Within PET-MAD-S 1.6 (machine-learned potential), trigonal Ga6N5P [No. 156] (+2% isotropic strain within the (0001) plane) is found to have an energy relative to the unstrained structure of 9.882 meV/atom and a ⟨σ∥⟩ (tension positive) of 6.069 GPa. Within PBEsol, cubic perovskite CsCdF3 [No. 221] (under biaxial strain of +3% in the (111) plane, other dimensions fixed) is found to have an energy relative to the unstrained structure of 11.75 meV/atom and a ⟨σ∥⟩ (tension positive) of 3.656 GPa.